Compound & Symmetry & System & lab value & Theory & Remark & Result \\
\hline
Mg$_2$ScSn$_3$ & Cmmm & - & - & r2SCAN+D3(BJ)-ATM & - & average volume per atom 22.6 Å3/atom \\
TiCo$_2$Ni$_3$Al$_4$ & P4mm & Zn$_\text{Al}$ center (site 2 of 4), Zn doping level: 5% & - & r2SCAN & - & mean density of states in a window of roughly ±0.4 eV centred on E$_F$ 0.530 states/eV per atom; spin polarization ratio near the Fermi energy 10.38 %; total spin magnetic moment of the cell 3.636 μB; largest atomic spin magnetic moment 0.487 μB \\
WPt12 & Im-3 & (001) surface, 7.4 Å film & - & PBEsol & - & specific surface energy 2.06 J m-2 \\
ZnTiF$_6$ & Fm$\bar{3}$m & neutral Ti$_\text{i}$ center, 32-atom host supercell & - & r2SCAN & - & calculated largest gap near E$_F$ 3.833 eV; calculated HOMO-LUMO gap 0.000 eV \\
Sc$_2$SbTe & P4/mmm & - & - & r2SCAN+SOC & - & mean density of states in a window of roughly ±0.2 eV centred on E$_F$ 0.498 states/eV per atom; average electron speed at the Fermi level 5.351 10⁵ m/s \\
6H-Ba$_4$Ta$_2$O$_9$ & P6$_3$/m & Mg$_\text{Ba}$ center (site 2 of 3), 1 of 8 replaced & - & evGW0@r2SCAN & - & calculated largest gap near E$_F$ 5.734 eV; calculated HOMO-LUMO gap 5.734 eV \\
UGe3 & Pm-3m & (111) surface, 4.8 Å film & - & HSE06 & - & WF 3.96 eV \\
Ti$_6$RuCo$_3$Cu$_2$ & P4mm & Ag$_\text{Ru}$ center, 1 of 4 replaced & - & PBEsol & - & mean density of states in a window of roughly ±0.4 eV centred on E$_F$ 1.113 states/eV per atom; spin polarization ratio near the Fermi energy 1.31 %; largest atomic spin magnetic moment 0.427 μB \\
NbW$_2$Mo$_4$(100) surface & I4mm & 4.7 Å thick layer & - & PBEsol & - & calculated bandgap 0.00 eV \\
orthorhombic Cu$_2$CdGeSe$_4$(110) surface & - & 10.4 Å thick layer & - & PBEsol+D3(BJ) & doubtful: it includes the strain energy of another functional's geometry & specific surface energy 0.50 J m-2 \\
Hf$_3$AlN & Cmcm & Cd$_\text{Hf}$ center (14-fold site), 1 of 18 replaced & - & PET-OMAD-S (machine-learned potential) & - & substitution energy E$_{sub}$ 2.26 eV \\
CrFeAs & P$\bar{6}$2m & Nb$_\text{Cr}$ center, 1 of 9 replaced & - & optPBE-vdW & not the ground state; doubtful: it includes the strain energy of another functional's geometry & substitution energy E$_{sub}$ -1.13 eV \\
Sc$_4$Ga$_2$CN & P$\bar{3}$m1 & - & - & BLYP & - & mean density of states in a window of roughly ±0.4 eV centred on E$_F$ 0.536 states/eV per atom \\
InAsS & P2$_1$/m & Ge$_\text{In}$ center, 1 of 8 replaced & - & PBEsol & - & cell parameter a 3.978 Å; b lattice parameter 3.789 Å; unit-cell parameter c 8.464 Å; avg. dopant–NN distance (6 neighbors) 2.680 Å; relative change in volume per atom 0.038 % \\
Sr$_2$Zn$_3$As$_2$O$_2$(100) surface & I4/mmm & 8.1 Å thick layer & - & vdW-DF3-opt2 & - & EA 3.76 eV \\
CaFeO3 & Pnma & - & - & mBEEF & - & calculated bandgap 0.00 eV \\
TaSn$_2$(11$\bar{2}$0) surface & P6$_2$22 & 3.6 Å thick layer & - & r2SCAN & - & WF 4.29 eV \\
SiO$_2$ & I4$_1$/amd & - & SiO2 (phase not stated): band gap = 8.8 eV & DD-PBE0 & - & calculated largest gap near E$_F$ 11.04 eV; calculated HOMO-LUMO gap 11.04 eV \\
AgAs$_2$ & P2$_1$/c & Cu$_\text{Ag}$ center, 1 of 8 replaced & - & PET-MAD-S 1.6+D3(BJ) (machine-learned potential) & - & substitution energy E$_{sub}$ -0.04 eV \\
In4NP2As & Pmm2 & neutral H interstitial, 32-atom cell & - & r2SCAN & - & maximum host-atom displacement 0.785 Å \\
HgSn3SbAs & P21/m & (010) surface, 8.2 Å film & - & HISS & - & WF 4.34 eV \\
Cs$_2$BaSn$_2$Te$_4$ & C2/m & neutral V$_\text{Cs}$ center, 27-atom host supercell & - & r2SCAN+rVV10 & - & calculated largest gap near E$_F$ 0.866 eV; calculated HOMO-LUMO gap 0.000 eV \\
Mg$_3$Cd$_3$Se$_4$Te$_2$ & P1 & neutral V$_\text{Mg}$ center (site 1 of 3), 24-atom host supercell & - & HSE12s & - & calculated largest gap near E$_F$ 1.817 eV; calculated HOMO-LUMO gap 0.000 eV; largest atomic spin magnetic moment 0.532 μB \\
TiMnO4 & I-4m2 & Fe substituting for Mn, 1 in 5 & - & AM05 & - & total spin magnetic moment of the cell 15.92 μB; largest atomic spin magnetic moment 3.037 μB \\